First-principles data

In experiments on CoO (Fm-3m), the density is 6.45 g/cm³ (cubic, 298 K) and the cohesive energy is 911.8 kJ/mol (298 K).
Task: estimate the DFT-r2SCAN result for rock-salt CoO [Fm-3m].
Answer: calculated density 6.58 g/cm3, formation energy ΔEcp relative to the most competing phases 120 meV/atom and E_coh 4.86 eV atom⁻¹